Simulation summary

crystal & space group & case & functional & remark & result \\
\hline
ClFeMoSe$_{4}$ & P4/nmm, tetragonal & - & HSE06 & - & net magnetic moment 0.00 μB/atom \\
CaIn$_{2}$O$_{6}$Sn & R$\bar{3}$, rhombohedral & - & SevenNet-0 (machine-learned potential) & - & elastic constant C44 32.36 GPa; Poisson's ratio (Hill average) 0.281; longitudinal speed of sound in a polycrystal 5.358 km/s; transverse speed of sound in a polycrystal 2.958 km/s; elastic Debye temperature 399.1 K \\
NSi & Pnnm, orthorhombic & at a pressure of 8 GPa & TM & - & volume 11.6 Å³/atom \\
Y3ScO6 & R-3 & - & r2SCAN & - & mean electron effective mass 0.59 m_e \\
O$_{9}$SrTa$_{7}$ & P4/mmm, tetragonal & - & r2SCAN & - & volume 12.6 Å³/atom \\
K2MnBr4 & I4/mmm & - & MACE-MPA-0 (machine-learned potential) & not the ground state & shear modulus (Hill average) 7.52 GPa; Young's modulus (Hill average) 19.66 GPa; elastic constant C11 28.65 GPa; elastic constant C12 8.28 GPa; elastic constant C13 12.22 GPa; elastic constant C33 30.72 GPa \\
AlBa$_{2}$Ni & R3m, rhombohedral & keeping the Ba$_{2}$PtAl lattice & HSE06 & - & calculated band gap 0.00 eV \\
Sc4As3S & Cmmm & - & PBEsol & - & bulk modulus 96 GPa \\
Al$_{4}$GaN$_{2}$P$_{3}$ & I$\bar{4}$m2, tetragonal & - & r²SCAN+D4 & - & onset of strong absorption (10 per μm) 3.346 eV; reflectance at 589 nm 24.46 %; refractive index at 589 nm 2.944; extinction coefficient at 589 nm 0.183; refractive index at 193 nm 2.261; extinction coefficient at 193 nm 2.428 \\
Mg$_{4}$Pt$_{3}$Zn & P4/mmm, tetragonal & - & HSE06 & doubtful: it includes the strain energy of another functional's geometry & formation energy -0.78 eV/atom \\
CaCu$_{2}$O$_{3}$ & Cmmm, orthorhombic & - & PBEsol & - & density 5.065 g/cm³; mean distance to the nearest neighbour 1.988 Å; lattice constant a 3.869 Å; lattice constant b 11.32 Å; lattice constant c 3.222 Å; mean distance from the Ca site to its 8 nearest neighbours 2.492 Å \\
C$_{2}$Hf$_{2}$Ta & R$\bar{3}$m, rhombohedral & - & r2SCAN & - & formation energy -0.86 eV/atom \\